Calculated properties

r2SCAN molecular dynamics gives one impact of a neutral 35 eV Ar atom on non-crystalline Al$_2$O$_3$ with F, in reconstructed form (impinging along the normal 0.1 Å from the top atom (F), path 0.07 Å from F raised 1.3 Å above the top and 0.98 Å from Al at the top, 0 K substrate, depth positive below the host's top atom, negative above) (remark: one trajectory, not a mean; a learned potential made the glass) a kinetic energy of the impinging particle at a simulation time of 1 fs of 35.01 eV, a kinetic energy of the impinging particle at a simulation time of 6 fs of 34.85 eV, a kinetic energy of the impinging particle at a simulation time of 11 fs of 32.79 eV, a kinetic energy of the impinging particle at a simulation time of 17.2 fs of 17.25 eV, a kinetic energy of the impinging particle at a simulation time of 18.3 fs of 13.59 eV and a kinetic energy of the impinging particle at a simulation time of 30.9 fs of 1.92 eV.
r2SCAN molecular dynamics gives one impact of a neutral 50 eV Ar atom on rearranged form of amorphous SiO2 with F (incident at 30° from the normal, on a line that passes 1.24 Å from O 2.6 Å below the top and 1.90 Å from Si 4.0 Å below the top, slab at 0 K, depths below the host's highest atom, negative above it) (remark: one trajectory, not a mean; a learned potential made the glass) a kinetic energy of the impinging particle at a simulation time of 26.2 fs of 44.20 eV, a kinetic energy of the impinging particle at a simulation time of 29.8 fs of 39.39 eV, a kinetic energy of the impinging particle at a simulation time of 45 fs of 38.76 eV, a kinetic energy of the impinging particle at a simulation time of 65.4 fs of 26.74 eV, a kinetic energy of the impinging particle at a simulation time of 94.7 fs of 26.19 eV and a kinetic energy of the impinging particle at a simulation time of 117.7 fs of 26.54 eV.
r2SCAN molecular dynamics gives one impact of a neutral 35 eV Ar atom on amorphous Si$_3$N$_4$ with NH$_2$ and NH (rearranged configuration) (0° off-normal, 0 K slab, initial line of flight 1.12 Å from N (z = 4.2 Å) and 0.41 Å from Si (z = 5.2 Å), depth z positive into the slab from the outermost host atom) (remark: one trajectory, not a mean; a learned potential made the glass) a kinetic energy of the impinging particle at a simulation time of 31.5 fs of 27.41 eV, a kinetic energy of the impinging particle at a simulation time of 37.6 fs of 18.22 eV, a kinetic energy of the impinging particle at a simulation time of 43.1 fs of 11.37 eV, a kinetic energy of the impinging particle at a simulation time of 71.3 fs of 4.12 eV, a kinetic energy of the impinging particle at a simulation time of 126.8 fs of 1.67 eV and a kinetic energy of the impinging particle at a simulation time of 190.9 fs of 2.76 eV.
r2SCAN molecular dynamics gives one impact of a neutral 15 eV Ar atom on Cu(111) surface, bare before 9.1 Cl per nm² were added (incident at 90° to the surface plane, undeflected path 0.84 Å from Cl and 0.17 Å from Cu, respectively 1.6 Å above and 0.4 Å below the highest host atom, depth positive below that atom, target temperature 0 K) (remark: the total energy wasn't well conserved; one trajectory, not a mean) a kinetic energy of the impinging particle at a simulation time of 53.9 fs of 3.11 eV, a kinetic energy of the impinging particle at a simulation time of 70.5 fs of 3.19 eV, a kinetic energy of the impinging particle at a simulation time of 102.9 fs of 3.25 eV, a kinetic energy of the impinging particle at a simulation time of 145.6 fs of 0.79 eV, a kinetic energy of the impinging particle at a simulation time of 203.7 fs of 1.34 eV and a kinetic energy of the impinging particle at a simulation time of 257.3 fs of 1.43 eV.
r2SCAN molecular dynamics predicts that one impact of a neutral 25 eV He atom on bare W(100) slab (perpendicular impact on a slab at 0 K, lateral offsets of 1.16 and 1.63 Å from two uppermost W atoms, depth positive below the highest host atom and negative above) (remark: one trajectory, not a mean) has a kinetic energy of the impinging particle at a simulation time of 12.8 fs of 14.19 eV, a kinetic energy of the impinging particle at a simulation time of 15.3 fs of 13.30 eV, a kinetic energy of the impinging particle at a simulation time of 36 fs of 0.74 eV, a kinetic energy of the impinging particle at a simulation time of 60.4 fs of 9.79 eV, a kinetic energy of the impinging particle at a simulation time of 124.9 fs of 4.28 eV and a kinetic energy of the impinging particle at a simulation time of 247.8 fs of 1.95 eV.
r2SCAN molecular dynamics gives one impact of a neutral 15 eV Ar atom on Si0.5Ge0.5(100)-(2×1), with one Cl on each dimer atom (incident along the normal, aimed at a point 0.1 Å from the middle of the widest gap between the top atoms, on a line that passes 1.85 Å from Ge 1.2 Å below the top and 0.23 Å from Ge 2.5 Å below the top, slab at 0 K, depths below the host's highest atom, negative above it) (remark: one trajectory, not a mean) a kinetic energy of the impinging particle at a simulation time of 245.1 fs of 3.24 eV.